Calculated properties

formula & symmetry & system & method & result & experiment \\
\hline
ZrTiI8 & C2 & - & r2SCAN+D3(BJ) & lattice parameter a 13.53 Å; lattice parameter b 8.277 Å; unit-cell parameter c 7.021 Å; density ρ 4.874 g/cm^3; mean nearest-neighbour distance 2.717 Å; conventional-cell β 90.48 deg & - \\
HfZr3O8 & R-3m & at 5 GPa & PBE & lattice parameter a 3.589 Å; unit-cell parameter c 35.17 Å; density ρ 7.365 g/cm^3; mean nearest-neighbour distance 2.195 Å; min. Zr–1NN distance 2.199 Å; longest Zr bond length in the first coordination shell 2.204 Å & - \\
O$_2$Ti & Fd$\bar{3}$m & - & PBEsol & lattice parameter a 8.344 Å; density ρ 1.826 g/cm^3; mean nearest-neighbour distance 1.807 Å & O2Ti (rutile, P42/mnm): density 4.26 g/cm³ (white pigment) \\
InSn$_3$ & Fm$\bar{3}$m & - & PBEsol & lattice parameter a 7.498 Å; density ρ 7.420 g/cm^3; mean nearest-neighbour distance 3.247 Å & - \\
FeMnO$_6$Sr$_2$ & P4/mmm & - & PBEsol & lattice parameter a 3.793 Å; unit-cell parameter c 7.597 Å; density ρ 5.804 g/cm^3; mean nearest-neighbour distance 2.052 Å; min. O–1NN distance 1.892 Å; longest O bond length in the first coordination shell 1.906 Å & - \\
ZrTiS2Se2 & - & sheet, +2% uniaxial strain along a shortest lattice vector & PBEsol & lattice parameter a 3.621 Å; lattice parameter b 6.126 Å; mean nearest-neighbour distance 2.488 Å; thickness d from the bottommost to the topmost atom 3.022 Å; min. S–1NN distance 2.424 Å; longest S bond length in the first coordination shell 2.518 Å & - \\
Mn$_2$MoO$_7$Sn & Cm & -2% equibiaxial strain in (001) & LDA & lattice parameter a 6.547 Å; lattice parameter b 8.381 Å; unit-cell parameter c 5.378 Å; density ρ 5.040 g/cm^3; mean nearest-neighbour distance 1.883 Å; min. Sn–1NN distance 1.948 Å & - \\
AlAsInP & P3m1 & - & PBEsol & lattice parameter a 4.064 Å; unit-cell parameter c 6.726 Å; density ρ 4.274 g/cm^3; mean nearest-neighbour distance 2.473 Å & - \\
Al4HfTiO10 & Amm2 & +2.4% biaxial strain in the (001) plane & r2SCAN & lattice parameter a 10.15 Å; lattice parameter b 3.696 Å; unit-cell parameter c 9.290 Å; density ρ 4.710 g/cm^3; mean nearest-neighbour distance 1.874 Å; min. O–1NN distance 1.799 Å & - \\
ordered Sn$_{0.625}$Si$_{0.375}$ & P3m1 & +1.5% equibiaxial strain in (0001) & PBEsol & lattice parameter a 4.361 Å; unit-cell parameter c 14.16 Å; density ρ 4.824 g/cm^3; mean nearest-neighbour distance 2.599 Å; min. Sn–1NN distance 2.611 Å; longest Sn bond length in the first coordination shell 2.828 Å & - \\
Hf4Al2CN & P-3m1 & +0.5% biaxial strain in the (0001) plane & PBEsol & lattice parameter a 3.220 Å; unit-cell parameter c 14.16 Å; density ρ 10.37 g/cm^3; mean nearest-neighbour distance 2.411 Å; min. Al–1NN distance 2.940 Å; longest Al bond length in the first coordination shell 3.220 Å & - \\
ordered Sn$_{0.0625}$Ge$_{0.0625}$Si$_{0.875}$ & Amm2 & - & PBE & lattice parameter a 7.864 Å; lattice parameter b 7.857 Å; unit-cell parameter c 11.09 Å; density ρ 2.833 g/cm^3; mean nearest-neighbour distance 2.379 Å & - \\
CoNiRu$_2$Si$_8$ & P4mm & - & PBE & lattice parameter a 3.796 Å; unit-cell parameter c 11.74 Å; density ρ 5.346 g/cm^3; mean nearest-neighbour distance 2.372 Å; min. Si–1NN distance 2.303 Å; longest Si bond length in the first coordination shell 2.756 Å & - \\
WMo & Pmmm & -3% biaxial strain in the (100) plane & PBEsol & lattice parameter a 3.218 Å; lattice parameter b 4.313 Å; unit-cell parameter c 8.630 Å; density ρ 15.52 g/cm^3; mean nearest-neighbour distance 2.690 Å; min. W–1NN distance 2.689 Å & - \\
Ga$_3$InSSe$_3$ & P3m1 & at 1 GPa & PBE+D3(BJ) & lattice parameter a 3.763 Å; unit-cell parameter c 15.64 Å; density ρ 5.132 g/cm^3; mean nearest-neighbour distance 2.479 Å; min. Ga–1NN distance 2.390 Å; longest Ga bond length in the first coordination shell 2.603 Å & - \\
CHf$_2$In MAX phase & - & +2.4% axial strain in the [1$\bar{1}$00] direction & PBE & lattice parameter a 3.383 Å; unit-cell parameter c 14.82 Å; density ρ 11.10 g/cm^3; mean nearest-neighbour distance 2.497 Å; min. Hf–1NN distance 2.277 Å; longest Hf bond length in the first coordination shell 2.308 Å & unstrained CHf2In (MAX phase, P63/mmc): a = 3.3, c = 14.73 Å; unstrained CHf2In (P63/mmc): density 11.57 g/cm³ (theoretical density from lattice parameters) \\